Calculations on YCo₂BP (space group No. 107) with r2SCAN yield an average interband dielectric loss factor ε″ over the 800–2500 nm band of 25.
Calculations on Ti₂PtCu₃ (space group No. 70) with r2SCAN yield an average interband dielectric loss factor ε″ over the 800–2500 nm band of 46.